Calculated properties

Within r2SCAN+rVV10//rev-vdW-DF2, CH3CH2C(O)CHCCHC* → CH3CHC(O)CHCCHC* + H* on Ru(0001) (remark: not checked against measurements) is found to have an energy change of the surface reaction, each species adsorbed on its own of -0.32 eV. Within RPBE//rev-vdW-DF2, the dissociation step *NH2NH → *NH2 + *NH on the (321) facet of Mo (remark: not checked against measurements) is found to have an energy change of the surface reaction, each species adsorbed on its own of -2.75 eV. The reaction O-H* + HfCp(NMe2)3 → O-Hf(C5H5)(NMe2)2* + HNMe2 (HfCp(NMe2)3 = (cyclopentadienyl)tris(dimethylamido)hafnium) at a full inhibitor layer of methanesulfonic acid (bound by MeSO3H + OH* → CH3SO3* + H2O; 3.4 per nm²), less one molecule per cell, on a-SiO2 (4.1 OH/nm²) (lateral cell area: 1.45 nm²) was studied in HSE06-D3(BJ)//r2SCAN+rVV10 (remark: not checked against measurements; one patch of a glass that a learned potential made; the slab has a lower form), where its ΔE, separated reactants → separated products equals -0.63 eV. dissociation of adsorbed SiClI into SiI* and Cl* on Si-terminated CoSi2(111) was studied in r2SCAN+rVV10//rev-vdW-DF2 (remark: not checked against measurements), where its energy change of the surface reaction, each species adsorbed on its own equals -0.26 eV.